## Zn$_{2}$MgS$_{3}$ (No. 156), neutral vacant zinc site (site 2 of 2), 24-atom supercell under +1% (0001) biaxial strain ({111} of the parent cubic lattice)
DFT-LDA results
remark: doubtful
net μ$_{spin}$ per cell: 0.455 μ_B
largest local spin magnetic moment μ$_{spin}$: 0.076 μ_B

## willemite-II Si3N4 (I-43d), C substituting for N, 1 in 16
r2SCAN meta-GGA results
net μ$_{spin}$ per cell: 0.999 μ_B
largest local spin magnetic moment μ$_{spin}$: 0.386 μ_B

## PtNiF$_{6}$ (No. 148), neutral vacant platinum site, supercell of 32 atoms
WC results
net μ$_{spin}$ per cell: 6 μ_B
largest local spin magnetic moment μ$_{spin}$: 1.578 μ_B

## SrTiO3 (P4/mmm), neutral O vacancy (site 1 of 2), under +1.5% of biaxial strain in the (001) plane, 30-atom cell
DFT (PBEsol) results
remark: doubtful: the moment doesn't fit the electron count, so bands are partly filled on this k-mesh
net μ$_{spin}$ per cell: 1.15 μ_B
largest local spin magnetic moment μ$_{spin}$: 0.128 μ_B

## Co$_{2}$ZnS$_{4}$ (No. 227), neutral sulfur-on-cobalt antisite defect, supercell of 28 atoms
DFT (PBE) results
remark: doubtful
net μ$_{spin}$ per cell: 0.226 μ_B
largest local spin magnetic moment μ$_{spin}$: 0.098 μ_B

## SnCaLa$_{2}$O$_{6}$ (No. 148), tin-site antimony, 1 in every 4 substituted
DFT (PBE) results
remark: doubtful: the moment doesn't fit the electron count, so bands are partly filled on this k-mesh
net μ$_{spin}$ per cell: 0.864 μ_B
largest local spin magnetic moment μ$_{spin}$: 0.211 μ_B

## zinc gallium oxide spinel, neutral vacant zinc site, supercell of 28 atoms
DFT (PBE) results
net μ$_{spin}$ per cell: 1.996 μ_B
largest local spin magnetic moment μ$_{spin}$: 0.386 μ_B

## ordered SnS$_{1.25}$Se$_{0.75}$ (No. 160), tin-site niobium (next to 3 S and 3 Se), 1 in every 8 substituted
BLYP results
remark: doubtful: the moment doesn't fit the electron count, so bands are partly filled on this k-mesh
net μ$_{spin}$ per cell: 0.778 μ_B
largest local spin magnetic moment μ$_{spin}$: 0.470 μ_B

## GeSi3 (P3m1), As substituting for Si (site 8 of 9), 1 in 36
DFT-LDA results
remark: doubtful
net μ$_{spin}$ per cell: 0.410 μ_B
largest local spin magnetic moment μ$_{spin}$: 0.034 μ_B

## Al$_{3}$B$_{5}$N$_{8}$ (No. 8), nitrogen-site sulfur (site 4 of 6), 1 in every 16 substituted
DFT-LDA results
net μ$_{spin}$ per cell: 0.940 μ_B
largest local spin magnetic moment μ$_{spin}$: 0.441 μ_B

## ordered Mg$_{0.4}$Zn$_{0.6}$S (No. 8), sulfur-site nitrogen (site 1 of 5), 1 in every 15 substituted
PBE+D3 results
remark: doubtful: the run may have ended in a false, metastable or unconverged electronic or spin state
net μ$_{spin}$ per cell: 0.000 μ_B
largest local spin magnetic moment μ$_{spin}$: 0.000 μ_B

## Cu2InGaO4 (P-6m2), neutral O interstitial, 48-atom cell
DFT (PBE) results
net μ$_{spin}$ per cell: 2 μ_B
largest local spin magnetic moment μ$_{spin}$: 0.439 μ_B

## muriate of potash, chlorine-site oxygen, 1 in every 16 substituted
DFT (PBEsol) results
net μ$_{spin}$ per cell: 1 μ_B
largest local spin magnetic moment μ$_{spin}$: 0.945 μ_B

## marcasite-type ruthenium diantimonide, ruthenium-site iron, -2.4% equibiaxial strain parallel to (001), Fe doping level 12.5%
PW91 results
remark: doubtful: the moment doesn't fit the electron count, so bands are partly filled on this k-mesh
net μ$_{spin}$ per cell: 0.555 μ_B
largest local spin magnetic moment μ$_{spin}$: 0.777 μ_B

## ordered In$_{1.5}$Al$_{0.5}$O$_{3}$ (No. 146), neutral vacant aluminum site, supercell of 40 atoms
DFT (PBE) results
net μ$_{spin}$ per cell: 3 μ_B
largest local spin magnetic moment μ$_{spin}$: 0.314 μ_B

## In$_{3}$BiO$_{6}$ (No. 146), indium-site molybdenum (site 1 of 3), 1 in every 9 substituted
DFT (PBEsol) results
remark: doubtful: the moment doesn't fit the electron count, so bands are partly filled on this k-mesh
net μ$_{spin}$ per cell: 2.841 μ_B
largest local spin magnetic moment μ$_{spin}$: 2.094 μ_B

## ordered ZnS$_{0.5}$Se$_{0.5}$ (No. 160), neutral vacant zinc site (next to 3 S and 1 Se), supercell of 28 atoms
PBE+D3(BJ) results
remark: doubtful
net μ$_{spin}$ per cell: 0.323 μ_B
largest local spin magnetic moment μ$_{spin}$: 0.079 μ_B

## ZnCaF$_{4}$ (No. 15), neutral interstitial copper, supercell of 24 atoms
r2SCAN meta-GGA results
net μ$_{spin}$ per cell: 1 μ_B
largest local spin magnetic moment μ$_{spin}$: 0.212 μ_B

## AlS, Sn substituting for Al in a sheet, 1 in 18
DFT (PBEsol) results
remark: doubtful
net μ$_{spin}$ per cell: 0.500 μ_B
largest local spin magnetic moment μ$_{spin}$: 0.013 μ_B

## Ti$_{3}$SrBa$_{2}$O$_{9}$ (No. 6), neutral vacant barium site (site 1 of 2), supercell of 30 atoms
r2SCAN meta-GGA results
net μ$_{spin}$ per cell: 2 μ_B
largest local spin magnetic moment μ$_{spin}$: 0.235 μ_B

## NaKSe (No. 216), selenium-site arsenic, 1 in every 8 substituted
r2SCAN+D3(BJ) results
net μ$_{spin}$ per cell: 1 μ_B
largest local spin magnetic moment μ$_{spin}$: 0.552 μ_B

## zinc silicon nitride (No. 160), neutral vacant silicon site, supercell of 28 atoms
r2SCAN meta-GGA results
remark: doubtful: the moment doesn't fit the electron count, so bands are partly filled on this k-mesh
net μ$_{spin}$ per cell: 1.265 μ_B
largest local spin magnetic moment μ$_{spin}$: 0.798 μ_B

## ordered Ge$_{0.5}$Si$_{0.5}$O$_{2}$ (No. 5), oxygen-site nitrogen (site 2 of 5), dopant: N, 12.5%
DFT (PBE) results
net μ$_{spin}$ per cell: 1 μ_B

## GaAlP2 (R3m), neutral P vacancy (next to 1 Al and 3 Ga), under +4.5% of biaxial strain in the (0001) plane ({111} on the underlying cubic axes), 28-atom cell
DFT (PBEsol) results
remark: doubtful
net μ$_{spin}$ per cell: 0.175 μ_B
largest local spin magnetic moment μ$_{spin}$: 0.013 μ_B

## zhangpeishanite (BaFCl), chlorine-site selenium, 1 in every 8 substituted
DFT-LDA results
net μ$_{spin}$ per cell: 1 μ_B
largest local spin magnetic moment μ$_{spin}$: 0.800 μ_B

## ThNa$_{2}$F$_{6}$ (No. 189), neutral thorium-on-sodium antisite defect, supercell of 27 atoms
r2SCAN meta-GGA results
net μ$_{spin}$ per cell: 3 μ_B

## PdCo$_{3}$Fe$_{4}$ (No. 229), neutral vacant cobalt site, supercell of 32 atoms
DFT (PBEsol) results
remark: doubtful
net μ$_{spin}$ per cell: 66.09 μ_B

## zinc telluride (No. 160), tellurium-site chlorine, +2% equibiaxial strain parallel to (111), Cl doping level 25%
PBE+D3 results
remark: doubtful
net μ$_{spin}$ per cell: 0.001 μ_B
largest local spin magnetic moment μ$_{spin}$: 0.000 μ_B

## ZnYNaN$_{2}$ (No. 107), zinc-site gold, 1 in every 5 substituted
DFT (PBE) results
net μ$_{spin}$ per cell: 1 μ_B
largest local spin magnetic moment μ$_{spin}$: 0.314 μ_B

## aluminium tantalate (No. 65), tantalum-site tungsten, 1 in every 4 substituted
DFT (PBEsol) results
net μ$_{spin}$ per cell: 0.999 μ_B

## ordered Al$_{0.75}$Ga$_{0.25}$P (No. 215), neutral aluminum-on-phosphorus antisite defect, supercell of 32 atoms
WC results
net μ$_{spin}$ per cell: 2 μ_B
largest local spin magnetic moment μ$_{spin}$: 0.190 μ_B

## MoMnBa$_{2}$O$_{6}$ (No. 139), neutral vacant barium site, supercell of 30 atoms
DFT (PBE) results
net μ$_{spin}$ per cell: 13 μ_B